First-principles data

Compound	Space group	Case	Functional	Remark	Result
In2PSb	R3m, no. 160	uniaxial strain ∥ [1-100]: +2.4%	PBE	-	density of states within about 0.2 eV of the Fermi level 0.060 states/eV per atom; energy relative to the unstrained cell 3.215 meV/atom; uniaxial stress, positive in tension 1.395 GPa
Ca6PAsCl6	P4/mmm, no. 123	-	PBE	-	static dielectric constant 10.9
barium zirconium sulfide BaZrS2	R-3m, no. 166	-	PBE	-	lattice constant a 3.939 Å; lattice constant c 20.96 Å; density 5.176 g/cm³; mean distance to the nearest neighbour 2.774 Å; shortest distance from S to its first shell of neighbours 2.667 Å; longest distance from S to its first shell of neighbours 2.667 Å
M'-type dysprosium tantalate	-	uniaxial strain ∥ [010]: -3%	PBEsol	not the ground state	longest distance from Ta to its first shell of neighbours 2.188 Å; mean transverse strain 0.758 %
Sr2CaF6	Immm	at 15 GPa	PBEsol	-	electron effective mass 0.53 m_e
Ag3Cu3Sn2	Pm	+1.6% biaxial strain in the (001) plane	LDA	-	density of states within about 0.2 eV of the Fermi level 0.248 states/eV per atom
BAlN2	P-4m2	-	PBEsol	without LO-TO splitting	highest zone-center phonon 938 cm-1
cupric oxide (CuO)	-	ultrathin sheet, at the lattice parameters of SnO	r2SCAN+D3(BJ)	-	density of states within about 0.2 eV of the Fermi level 1.137 states/eV per atom